Calculated properties

compound; space group; system; theory; remark; result
LuPtPb(110) slab; F-43m; -; RPBE; -; "energy of carbon adsorption with the revised Perdew–Burke–Ernzerhof (RPBE) functional 3.12 eV; ΔE_ads(CH3) at the RPBE level 0.73 eV; RPBE adsorption energy difference ΔE_C − ΔE_CH3 2.39 eV"
TbNiGe(112) slab; I4_1md; -; RPBE; -; energy of carbon adsorption with the revised Perdew–Burke–Ernzerhof (RPBE) functional 2.13 eV
FeSi-type OsSi; P213; (100) surface; RPBE; -; energy of carbon adsorption with the revised Perdew–Burke–Ernzerhof (RPBE) functional 2.34 eV
Mn2Co2Ni2SnGe(112) slab; P-4m2; -; RPBE; relaxed again to a c axis 10% longer than its try's; "energy of carbon adsorption with the revised Perdew–Burke–Ernzerhof (RPBE) functional 1.99 eV; energy of oxygen adsorption with the revised Perdew–Burke–Ernzerhof (RPBE) functional -0.16 eV; difference in energy of adsorption (C minus O) at the GGA-RPBE level 2.15 eV"
Sr11Ta3O18(100) slab; C2/c; -; RPBE; -; energy of carbon adsorption with the revised Perdew–Burke–Ernzerhof (RPBE) functional 4.70 eV
LaNiIrGa2(001) slab; P4/nmm; -; RPBE; -; energy of carbon adsorption with the revised Perdew–Burke–Ernzerhof (RPBE) functional 2.48 eV
NiGeAs(110) slab; Pmn2_1; -; RPBE; -; "energy of carbon adsorption with the revised Perdew–Burke–Ernzerhof (RPBE) functional 3.64 eV; ΔE_ads(CH3) at the RPBE level 0.62 eV; RPBE adsorption energy difference ΔE_C − ΔE_CH3 3.03 eV"
L10 CoPt(101) slab; P4/mmm; slab: large; RPBE; -; "energy of carbon adsorption with the revised Perdew–Burke–Ernzerhof (RPBE) functional 2.38 eV; ΔE_ads(CH3) at the RPBE level 0.86 eV; RPBE adsorption energy difference ΔE_C − ΔE_CH3 1.53 eV"
ScRhZrRuTe2(11-20) slab; R3m; -; RPBE; -; energy of carbon adsorption with the revised Perdew–Burke–Ernzerhof (RPBE) functional 2.86 eV
YbNiBi2(001) slab; P4/nmm; -; RPBE; relaxed again to a volume 10% larger than its try's; "energy of carbon adsorption with the revised Perdew–Burke–Ernzerhof (RPBE) functional 3.98 eV; energy of oxygen adsorption with the revised Perdew–Burke–Ernzerhof (RPBE) functional -0.49 eV; difference in energy of adsorption (C minus O) at the GGA-RPBE level 4.47 eV"
W2GeSi3(001) slab; P4/nmm; slab: large; RPBE; -; "energy of carbon adsorption with the revised Perdew–Burke–Ernzerhof (RPBE) functional 2.21 eV; energy of oxygen adsorption with the revised Perdew–Burke–Ernzerhof (RPBE) functional 0.70 eV; difference in energy of adsorption (C minus O) at the GGA-RPBE level 1.51 eV"
Ba6ZrTi4TaN12(100) slab; P2_1/m; -; RPBE; -; energy of carbon adsorption with the revised Perdew–Burke–Ernzerhof (RPBE) functional 3.14 eV
Ac2NiN; Cmcm; (010) surface; RPBE; -; energy of carbon adsorption with the revised Perdew–Burke–Ernzerhof (RPBE) functional 2.42 eV
La3Pd4Zn7(001) slab; C2/m; -; RPBE; -; energy of carbon adsorption with the revised Perdew–Burke–Ernzerhof (RPBE) functional 2.94 eV
Tm2Rh3Ge5; C2/c; (001) surface; RPBE; -; energy of carbon adsorption with the revised Perdew–Burke–Ernzerhof (RPBE) functional 2.94 eV
ScCoC2; Amm2; (100) surface; RPBE; -; "energy of carbon adsorption with the revised Perdew–Burke–Ernzerhof (RPBE) functional 2.35 eV; ΔE_ads(CH3) at the RPBE level 0.03 eV; RPBE adsorption energy difference ΔE_C − ΔE_CH3 2.32 eV"